Simulation summary

[OFR2] Ca2Co2O5 [P4/mmm] (remark: not the ground state; doubtful: it includes the strain energy of another functional's geometry): formation energy per atom = -1.90 eV/atom
[PET-OMAD-S (machine-learned potential)] IN3Pb [P2_1/m]: formation energy per atom = 0.02 eV/atom
[r²SCAN] BiCd2InO6 [R3]: formation energy per atom = -1.33 eV/atom
[GGA-PBEsol] Be3S3TeZn [Pm]: formation energy per atom = -0.74 eV/atom
[PET-OMat-S (machine-learned potential)] Lu4N4PdPt [Cmmm]: formation energy per atom = -1.54 eV/atom
[WC] tetragonal BCr2: formation energy per atom = -0.40 eV/atom
[r²SCAN+D4] InSiTe3 [P-31m] (remark: doubtful: it includes the strain energy of another functional's geometry): formation energy per atom = -0.30 eV/atom
[HSE06+D3(BJ)] C18H4Br4N4S4 [P-1] (remark: doubtful: it includes the strain energy of another functional's geometry): formation energy per atom = 0.11 eV/atom